First-principles data

* W2Mo (space group Cmmm): rVV10 DOS within ~0.2 eV of EF 0.497 states/eV per atom
* Y2SnTe4 (space group C2/m): DFT (PBEsol) formation energy -1.1 eV atom⁻¹
* CdPdNiIn (space group F-43m): hybrid DFT (HSE06) DOS within ~0.2 eV of EF 0.345 states/eV per atom, average electron speed at the Fermi level 10.55 10⁵ m/s, G_VRH 30.63 GPa, Hill-averaged Young's modulus 84.97 GPa, c11 137.9 GPa, c12 119.0 GPa
* ScZrCdZn (space group P4mm): WC DOS within ~0.2 eV of EF 0.900 states/eV per atom, average electron speed at the Fermi level 2.070 10⁵ m/s
* V6GeSn (space group Pm-3): HLE17 theoretical bandgap 0.0 eV
* Ca2CO4 (space group Pnma), on the lattice of Ca2SiO4: r2SCAN+D3(BJ) lowest optical-branch frequency at the BZ center (negative for an imaginary mode) 68.29 cm-1, average high-frequency dielectric constant 2.927, directionally averaged long-wavelength refractive index 1.711
* Ta2CoAl3 (space group R-3m), +0.5% uniaxial strain along [11-20]: r2SCAN+rVV10 volume per atom 14 A^3/atom
* CuAl5 (space group P-62m): DFT (r2SCAN) (remark: doubtful: the k-mesh, or the interpolation on it, may be too coarse) cell length a 4.779 Å, c-axis length 4.603 Å
* Sc3FeO (space group Pm-3m): AM05 magnetic moment 0.2 μB per atom
* ScPSe (space group I4/mmm): DFT (PBEsol) B0 96 GPa
* Au2Al2Se3S (space group P1): rMS-RPBEl effective mass of electrons 0.28 mₑ
* ordered Mg0.75Hg0.25Se (space group P-43m): HSE03 (remark: doubtful: it includes the strain energy of another functional's geometry) MgSe–HgSe mixing energy (F-43m endmembers as reference) 4.609 meV/atom
* WHfMoO6 (space group P312): DFT (PBEsol) (remark: doubtful) mean bond length between the Mo site and its 6 nearest neighbours 2.055 Å
* RbK4AuP2 (space group R-3m): PET-MAD-S 1.6+D3(BJ) (machine-learned potential) (remark: without LO-TO splitting) highest phonon wavenumber at q = 0 (without LO–TO splitting) 310 cm-1
* BaMgAsBr (space group P4/nmm), -2% biaxial strain in the (110) plane: DFT (PBEsol) (remark: doubtful) total (electronic + ionic) dielectric constant 16
* Y2RuNiZn (space group Imm2), -2% biaxial strain in the (001) plane: PBEsol+DMFT max. long-lived d moment (PM state) 0.063 μ_B, largest unscreened (instantaneous) d-shell local moment 1.439 μ_B, m*/m_band 1.113